Formula; Symmetry; System; Method; Remark; Result
silicon; Fd-3m; Ti substituting for Si at the Lomer dislocation, Burgers vector 1/2⟨110⟩, line along ⟨110⟩, glide plane (001), core structure: 5/7 ring, one defect per 15.4 Å of line; HSE06 on r2SCAN geometries; "the same calculation in r2SCAN missed its lab check; the crystal between the cell's cores is strongly sheared"; dislocation binding energy of the defect with charge 0, positive if attractive 1.29 eV
bixbyite In2O3; Ia-3; Co on In's site, charge 0, spin 2, on the In site with 6 O at a mean 2.18 Å, about S6 symmetry, nucleus: In with 6 O at 2.17 to 2.19 Å, 5.07 Å from the atom with the most spin, mean of 6 alike; HSE06 hybrid DFT; the isotropic part lacks core polarization; "isotropic hyperfine coupling constant a_iso for ¹¹⁵In -0.89 MHz; b(¹¹⁵In) (A∥ = a + 2b) 0.11 MHz"
gas-phase reaction ZnCl2(PMe3) → ZnCl2 + PMe3; -; -; r2SCAN-D4//PBE0-D3(BJ); not checked against measurements; ΔH_diss(298 K) of the bond 105.7 kJ/mol
hexagonal SiC (4H, P6₃mc) with 3.0×10²¹ Te atoms/cm³ occupying 6.25% of the Si positions; -; charge-neutral periodic doping, quasicubic site bonded to 4 carbon atoms, cell fixed to the undoped r2SCAN lattice, dopant site symmetry m, no spin-orbit interaction; LAK on r2SCAN geometries; "not checked against measurements; its carriers are neither clearly free nor bound"; "calculated mean energy of the Te p level in the gap (above the valence band edge) 2.35 eV; calculated bottom of the Te p level in the gap (above the valence band edge) 1.52 eV; calculated top of the Te p level in the gap (above the valence band edge) 2.81 eV; occupation of the in-gap Te p state 94 %; share on Te of the Te p level in the gap 36 %"